First-principles data

## trigonal Ga1 In2 N3 Ti9 (P-3m1, no. 164)
vdW-DF-cx results
remark: doubtful: it includes the strain energy of another functional's geometry
energy of mixing from Ti3InN and Ti3GaN in the Pm-3m structure: 3.225 meV/atom